{"formula": "InGaZnO4 with an amorphous structure", "case": "Ga atom (bonded to 4 O; 3.45 Å from the defect) at an O vacancy (charge +2; the missing O was bonded to 3 In and 1 Ga; nearest metals Ga at 2.2 Å, In at 2.2 Å, In at 2.3 Å, In at 2.6 Å and Ga at 3.4 Å)", "xc": "DFT (r2SCAN)", "remark": "not checked against measurements; a learned potential made the glass; without the cell's charged background, about 0.2 eV higher per unit of positive charge; with the core hole its sign may differ", "initial-state Ga 1s core-level binding energy shift relative to the Ga average in the defect-free film [eV]": 0.00, "change in the atom's initial-state Ga 1s binding energy on introducing the defect [eV]": 0.09}